Computed values

r2SCAN+U+rVV10 run on C2H6CoO6 [No. 14] finished: ratio of bulk to shear moduli (K/G) = 2.40, longitudinal wave velocity = 4.61 km/s, speed of sound (transverse waves) = 2.38 km/s, average sound velocity = 2.67 km/s, Debye temperature (Θ_D) = 379 K, amorphous limit of the lattice thermal conductivity = 1.2 W/mK
r²SCAN run on B2K3O6Y [No. 58] finished: ratio of bulk to shear moduli (K/G) = 3.74, longitudinal wave velocity = 5.86 km/s, speed of sound (transverse waves) = 2.60 km/s, average sound velocity = 2.94 km/s, Debye temperature (Θ_D) = 357 K, amorphous limit of the lattice thermal conductivity = 1.0 W/mK
r²SCAN run on BaLaPt2 [P4/mmm] (remark: metallic, and in good metals electrons carry most of the heat) finished: ratio of bulk to shear moduli (K/G) = 3.11, longitudinal wave velocity = 2.97 km/s, speed of sound (transverse waves) = 1.41 km/s, average sound velocity = 1.59 km/s, Debye temperature (Θ_D) = 159 K, amorphous limit of the lattice thermal conductivity = 0.36 W/mK
r²SCAN run on CuMg4Pd2 [No. 166] (remark: metallic, and in good metals electrons carry most of the heat) finished: ratio of bulk to shear moduli (K/G) = 2.97, longitudinal wave velocity = 4.62 km/s, speed of sound (transverse waves) = 2.23 km/s, average sound velocity = 2.50 km/s, Debye temperature (Θ_D) = 287 K, amorphous limit of the lattice thermal conductivity = 0.75 W/mK